DFT results

We ran vdW-DF2 on AgBiSiSe4 (C2) (C2 order) (remark: doubtful: it includes the strain energy of another functional's geometry) and found that its total-energy difference E − E(ordered I-4) is 50.27 meV per atom. We ran HSE06 hybrid DFT on BaScCuSe₃ (Cmcm, No. 63) (+3% uniaxial strain along [100], other dimensions held) and found that its calculated band gap is 1.62 eV. When AgSbTe2 (Fm-3m) is measured, the formation enthalpy is -44.5 kJ/mol (298 K, EMF). We ran DFT-LDA on silver antimony telluride (Amm2, No. 38) and found that its E_f is 0.02 eV per atom. We ran r2SCAN meta-GGA on UAu2 (P6/mmm) (remark: not the ground state; doubtful: it relaxed to a cell whose proportions differ from the given one's by over 8%; without LO-TO splitting) and found that its top zone-centre optical mode is 147 cm⁻¹. When ZnLuAlSe4 (I-4) (at 2 GPa) is calculated with DFT (PBEsol), the relative volume change is -15.51 %. When Sc₂Ru₄GaZn (P4/mmm, No. 123) is calculated with vdW-DF2, the density of states N(E) averaged over approximately E_F ± 0.2 eV is 1.239 states/eV per atom. When RuCrP₂ (Pmc2₁, No. 26) is calculated with r2SCAN meta-GGA, the E_f is -0.48 eV per atom. We ran DFT-LDA on Zr₆FeCd₅ (Immm, No. 71) (at 6 GPa) and found that its density of states N(E) averaged over approximately E_F ± 0.4 eV is 0.786 states/eV per atom.